Q: What does LDA give for Ga4Al4As6BiSb (Pm) (remark: doubtful: it includes the strain energy of another functional's geometry)?
A: The formation energy is -0.27 eV/atom.

Task: estimate the LDA result for TaW3 (Immm) (remark: doubtful: it includes the strain energy of another functional's geometry).
Answer: formation energy -0.07 eV/atom

Task: estimate the MACE-MPA-0 (machine-learned potential) result for PdPtFe6 (P-6m2).
Answer: formation energy 0.01 eV/atom

Task: estimate the HSE06 result for MgY2Ag (Fm-3m) (remark: doubtful: it includes the strain energy of another functional's geometry).
Answer: formation energy -0.20 eV/atom